Calculated properties

According to harmonic transition-state theory on r2SCAN+rVV10//rev-vdW-DF2, the decomposition of surface-bound AlHF₂ to surface-bound AlF₂ and hydrogen adatom on Ru(0001) (remark: the same calculation in rev-vdW-DF2 missed its lab check on barriers) has a log10(k_1/s⁻¹), forward step, T = 200 °C of 13.0, a log10(k_1/s⁻¹), forward step, T = 300 °C of 13.1, a log10(k_1/s⁻¹), forward step, T = 400 °C of 13.1, a lg(k_rev/s⁻¹) at 300 °C, site-normalised, unit coverages of 13.1 and a common logarithm of the reaction probability per molecule striking the surface from the gas at 300 °C of 0.0.
At the harmonic transition-state theory on RPBE//rev-vdW-DF2 level, CH₂CH(a) → CH₂(a) + CH(a) on the iridium (211) surface shows a log10(k_1/s⁻¹), forward step, T = 200 °C of -1.9, a log10(k_1/s⁻¹), forward step, T = 300 °C of 0.6, a log10(k_1/s⁻¹), forward step, T = 400 °C of 2.4 and a lg(k_rev/s⁻¹) at 300 °C, site-normalised, unit coverages of -1.5.
At the harmonic transition-state theory on RPBE//rev-vdW-DF2 level, the elementary step NCCN* → 2CN* on the Mo(110) surface shows a log10(k_1/s⁻¹), forward step, T = 200 °C of 9.1, a log10(k_1/s⁻¹), forward step, T = 300 °C of 9.8, a log10(k_1/s⁻¹), forward step, T = 400 °C of 10.4 and a lg(k_rev/s⁻¹) at 300 °C, site-normalised, unit coverages of -0.1.
According to harmonic transition-state theory on optB88-vdW//rev-vdW-DF2, the elementary step *SiH₂Br → *SiHBr + *H on the Si/Ti-terminated (131) facet of TiSi₂ (C54 structure, a < b < c) (remark: the same calculation in rev-vdW-DF2 missed its lab check on barriers; the barrier may be too low, as DFT didn't follow the whole path) has a log10(k_1/s⁻¹), forward step, T = 200 °C of 8.6, a log10(k_1/s⁻¹), forward step, T = 300 °C of 9.4, a log10(k_1/s⁻¹), forward step, T = 400 °C of 10.0 and a lg(k_rev/s⁻¹) at 300 °C, site-normalised, unit coverages of 8.0.